Simulation summary

- Rb3Sc3PaS8 (space group R-3m, rhombohedral): r²SCAN+rVV10 mean net atomic charge of Rb from Bader analysis 0.81 e, mean net atomic charge of Sc from Bader analysis 1.89 e, mean net atomic charge of Pa from Bader analysis 2.22 e, mean net atomic charge of S from Bader analysis -1.29 e
- Co4Ni5 (space group I4/mmm): r2SCAN mean net atomic charge of Co from Bader analysis 0.13 e, mean net atomic charge of Ni from Bader analysis -0.10 e
- YRhGe2 (space group R-3m, rhombohedral): r2SCAN mean net atomic charge of Y from Bader analysis 1.69 e, mean net atomic charge of Rh from Bader analysis -0.85 e, mean net atomic charge of Ge from Bader analysis -0.42 e
- RbNa8Ga3P6 (space group Pnma, orthorhombic): r2SCAN mean net atomic charge of Rb from Bader analysis 0.75 e, mean net atomic charge of Na from Bader analysis 0.82 e, mean net atomic charge of Ga from Bader analysis 0.52 e, mean net atomic charge of P from Bader analysis -1.48 e